Simulation summary

* otherwise clean 2×2 reconstruction of the InP(111)A face, reaction C(CH3)3* → H* + CH2C(CH3)2(g) (β-hydride elimination; the group's β H atom goes to the In atom that bore the alkyl) at two bonded surface atoms (In-C(CH3)3 and bare P), 1.80 nm² cell: RPBE//r2SCAN+rVV10 (remark: not checked against measurements; its electronic state is in doubt) energy change of reaction, final state = separated products 0.53 eV, reaction energy to the adsorbed products, before desorption 0.60 eV
* tetragonal (P42/nmc) Hf0.25Zr0.75O2 with Mg on 3.12% of the cation sites and compensating vacancies on 1.56% of the O sites, stress-free, one quasi-random Zr24Hf7MgO63 cell: r2SCAN+rVV10 (remark: not checked against measurements) direction-averaged optical permittivity 4.96
* ordered Mg0.75Cd0.25Te (P-43m), P atom occupying a Cd lattice site (P_{Cd}), an ordered alloy: HSE06 (remark: a charge may not be stable) ZPL energy for hole capture by the 0 charge state 1.51 eV, relaxation energy E_rel (hole capture, initial charge 0) 0.85 eV, mean phonon energy of the q → q + 1 hole-capture transition with q = 0 23 meV, lower bound on the Huang–Rhys factor S for hole capture in charge state 0 36.8, classical barrier ΔEb for non-radiative hole capture in the 0 charge state 0.13 eV, PL band maximum ħω_max for radiative capture of a VBM hole in charge state 0 0.66 eV
* pristine monoclinic ZrO2(-111), N atom (bonded to 2 C and Zr, and to Zr of the surface; one of 3 alike) of intact adsorbed ZrCp(NMe2)3, coverage 0.75 per nm²: HSE06 ΔSCF on r2SCAN+rVV10 geometries (remark: its lab check passed, but had no case like this) N 1s binding energy (referenced to the vacuum level of the adsorbate-free surface, calibrated to one measured line) 403.37 eV
* amorphous multicomponent oxide with In, Ga and Zn cations in a mole ratio of 1:1:2, O atom (neighbours Zn at 1.87 Å (which has 3 O), Zn at 2.06 Å (4 O), In at 2.23 Å (5 O), In at 2.30 Å (5 O); 3.11 Å from the defect) at an O vacancy (charge +2; the missing O was bonded to 2 In and 2 Zn; nearest metals Zn at 2.3 Å, In at 2.3 Å, In at 2.4 Å, Zn at 2.9 Å and Zn at 3.2 Å): r2SCAN with a full core hole (remark: such values missed their lab check; a learned potential made the glass; includes a lasting rearrangement of the glass) O K-edge XANES onset shift (same atom, with defect minus without) 0.08 eV, shift of the intensity-weighted mean energy of the O K-edge absorption vs. the same atom with the defect absent -0.23 eV
* am-In2O3, O atom (bonded to 3 In; 2.96 Å from the defect) at interstitial H (charge -1; as H on metal; nearest metals In at 1.9 Å, In at 2.0 Å, In at 2.9 Å, In at 3.3 Å and In at 3.4 Å): r²SCAN (remark: not checked against measurements; a learned potential made the glass; the structure isn't a minimum in HSE06; usually not the lowest form at this charge; without the cell's charged background, about 0.2 eV higher per unit of positive charge; with the core hole its sign may differ) initial-state O 1s core-level binding energy shift relative to the O average in the defect-free film -0.64 eV, O 1s binding energy shift without final-state effects, relative to the same atom in the absence of the defect -0.15 eV
* rutile TiO2 with 4 Ti replaced by P, plus 1 Ti vacancy, per 12 formula units, lowest arrangement found, stress-free, space group C2, the ideal rutile cell's axes a ≤ b: r2SCAN+rVV10 (remark: not checked against measurements; the rutile cell is partly reconstructed; undoped rutile TiO2 comes out much too soft; includes local shifts around the defects) average Ti polar off-centering along a 0.288 Å, mean polar displacement Δ_Ti along b 0.029 Å, c component of the average Ti polar displacement 0.239 Å, ionic dipole moment per unit volume from formal charges 39.6 μC cm⁻²
* aqueous conversion of [TiO(C4H6O5)(H2O)4]²⁺ (distorted octahedral, singlet, ligand bound by 1 carboxyl O, protonated at alcohol O and carboxyl O ×2) to [Ti(C4H5O5)(OH)(H2O)4]²⁺ (octahedral, singlet, ligand bound by 1 alcohol O, protonated at carboxyl O ×2), balanced by liquid water; ligand, in any protonation state: L-malate: r2SCAN-D4/SMD//B3LYP-D4 with no outer waters (remark: not checked against measurements) standard free energy change ΔG° at 25 °C -28.3 kJ/mol
* amorphous Si40O70 (SiOₓ, x = 1.75), reaction Si-Si + NH3 → Si-NH2 + H-Si of one molecule with one Si-Si bond, at one 2.3 Å bond picked for a low product, with the attacked Si bonded to 3 O and 1 Si, and the leaving Si to 3 O and 1 Si at angles of 110°, 110° and 111° to the bond, with the molecule beside it, before it reacts: r2SCAN+rVV10 (remark: the glass is a bond-switching model) Si(attacked)–Si(leaving) distance 2.30 Å, d(Si–N) between the attacked atom and the N from the molecule 2.01 Å, r(N_mol···H_transferred) 1.02 Å, distance between the leaving Si and the transferred H 3.32 Å
* ligand dissociation step Ni(cyclo[C(CHCH3)CHCHCHCH])(ad) → cyclo[C(CHCH3)CHCHCHCH](ad) + Ni(ad) on the Al-terminated (100) facet of NiAl: rev-vdW-DF2 (remark: this method puts whole depositions too far uphill) reaction energy E_rxn, non-interacting separate adsorbates -0.07 eV
* tetragonal strontium titanate, Hg atom occupying a Ti lattice site (Hg_{Ti}), net spin 1 μB at charge -1 and 0 μB at charge -2: r²SCAN (remark: one charge is never the lowest (negative U); depends on the cell's size; may include a distortion of the host itself) total mass-weighted distortion ΔQ (-1/-2) 7.11 amu^½ Å, largest atomic displacement between the -1 and -2 charge states 0.51 Å
* HfZrO4 (P21), interstitial Cr, an ordered alloy: r2SCAN with HSE06 band edges (remark: a lower state may be missing; less sure for a partly filled d or f shell; a charge may not be stable; the host's gap may be too narrow) trap level Et − Ev (+/0) 4.41 eV, donor ionization energy (+/0) 1.30 eV, acceptor ionization energy (0/-) 4.44 eV, trap depth Ec − Et (0/-) 1.26 eV